First-principles data

| compound | case | method | remark | Bader effective charge of nitrogen in the ground state [e] | Bader charge on core-ionised N, counting the hole's positive charge [e] | adsorbate's uptake of Bader electrons in response to core ionisation (overstates the charge transfer) |
|---|---|---|---|---|---|---|
| β-Si3N4(0001) surface with 6.0 NH2 and 6.0 NH groups per nm² | N atom (in C7H14HfN3; bonded to H, N and Hf; accepting an H bond from N) of the adsorbed product of the step N-Hf(C5H5)(NMe2)2* + N2H4 → N-Hf(C5H5)(NMe2)(NHNH2)* + HNMe2 (earlier: HfCp(NMe2)3 binds at N-H and loses NMe2 as HNMe2), coverage 0.67 per nm² | r2SCAN on r2SCAN+rVV10 geometries | the product may have lower forms | -0.90 | -0.88 | 0.16 |